Computed values

| Crystal | Space group | Case | Functional | Longest S bond length in the first coordination shell [Å] | ε⊥ (normal to the (100) plane) [%] |
|---|---|---|---|---|---|
| Sn4S5Te3 | Cm | +1.5% equibiaxial strain in (100) | PBE+D3(BJ) | 2.697 | -1.537 |